Computed values

Pb2PoS (No. 194); r²SCAN+rVV10; formation energy -0.4 eV per atom
AgGaAl2 (No. 166), (01-12) slab; DFT (r2SCAN); work function 4.3 eV